First-principles data

- NaCl-type SnAs: Ziman's formula (on r2SCAN's electron-phonon coupling, with PBEsol's spin-orbit correction) rise of the phonon-limited resistivity with temperature at 300 K in r2SCAN, with any correction for spin-orbit coupling 0.351 % per K
- HfAs [Fm-3m], spin-orbit: if heavy: Ziman's formula (on r2SCAN's electron-phonon coupling, with PBEsol's spin-orbit correction) rise of the phonon-limited resistivity with temperature at 300 K in r2SCAN, with any correction for spin-orbit coupling 0.340 % per K
- InPtSr [Pnma]: Ziman's formula (on r2SCAN's electron-phonon coupling, with PBEsol's spin-orbit correction) rise of the phonon-limited resistivity with temperature at 300 K in r2SCAN, with any correction for spin-orbit coupling 0.344 % per K
- Rh$_{3}$Te$_{2}$ [Cmcm]: Ziman's formula (on r2SCAN's electron-phonon coupling, with PBEsol's spin-orbit correction) rise of the phonon-limited resistivity with temperature at 300 K in r2SCAN, with any correction for spin-orbit coupling 0.349 % per K
- CuAc$_{2}$ [C2/m]: Ziman's formula (on r2SCAN's electron-phonon coupling, with PBEsol's spin-orbit correction) rise of the phonon-limited resistivity with temperature at 300 K in r2SCAN, with any correction for spin-orbit coupling 0.338 % per K
- MoTaB$_{2}$ [Amm2]: Ziman's formula (on r2SCAN's electron-phonon coupling, with PBEsol's spin-orbit correction) rise of the phonon-limited resistivity with temperature at 300 K in r2SCAN, with any correction for spin-orbit coupling 0.430 % per K
- In$_{5}$Hf$_{2}$ [P4/mbm]: Ziman's formula (on r2SCAN's electron-phonon coupling, with PBEsol's spin-orbit correction) rise of the phonon-limited resistivity with temperature at 300 K in r2SCAN, with any correction for spin-orbit coupling 0.349 % per K
- TaGeSi [P3212]: Ziman's formula (on r2SCAN's electron-phonon coupling, with PBEsol's spin-orbit correction) rise of the phonon-limited resistivity with temperature at 300 K in r2SCAN, with any correction for spin-orbit coupling 0.376 % per K
- CaLaSn2 [Amm2]: Ziman's formula (on r2SCAN's electron-phonon coupling, with PBEsol's spin-orbit correction) rise of the phonon-limited resistivity with temperature at 300 K in r2SCAN, with any correction for spin-orbit coupling 0.348 % per K
- Ga$_{2}$CuTe$_{4}$ [I-42m]: Ziman's formula (on r2SCAN's electron-phonon coupling, with PBEsol's spin-orbit correction) rise of the phonon-limited resistivity with temperature at 300 K in r2SCAN, with any correction for spin-orbit coupling 0.344 % per K
- SnPtY [Pnma]: Ziman's formula (on r2SCAN's electron-phonon coupling, with PBEsol's spin-orbit correction) rise of the phonon-limited resistivity with temperature at 300 K in r2SCAN, with any correction for spin-orbit coupling 0.347 % per K
- IrO$_{3}$ [R-3c]: Ziman's formula (on r2SCAN's electron-phonon coupling, with PBEsol's spin-orbit correction) rise of the phonon-limited resistivity with temperature at 300 K in r2SCAN, with any correction for spin-orbit coupling 0.484 % per K
- Sn$_{4}$AgSe$_{8}$ [R-3m]: Ziman's formula (on r2SCAN's electron-phonon coupling, with PBEsol's spin-orbit correction) rise of the phonon-limited resistivity with temperature at 300 K in r2SCAN, with any correction for spin-orbit coupling 0.350 % per K
- Ta$_{2}$BC [R-3m], spin-orbit: if heavy: Ziman's formula (on r2SCAN's electron-phonon coupling, with PBEsol's spin-orbit correction) rise of the phonon-limited resistivity with temperature at 300 K in r2SCAN, with any correction for spin-orbit coupling 0.424 % per K
- Zn$_{4}$OsSc$_{5}$ [P4/mmm]: Ziman's formula (on r2SCAN's electron-phonon coupling, with PBEsol's spin-orbit correction) rise of the phonon-limited resistivity with temperature at 300 K in r2SCAN, with any correction for spin-orbit coupling 0.361 % per K
- Ag$_{8}$Pt [I4/mmm]: Ziman's formula (on r2SCAN's electron-phonon coupling, with PBEsol's spin-orbit correction) rise of the phonon-limited resistivity with temperature at 300 K in r2SCAN, with any correction for spin-orbit coupling 0.348 % per K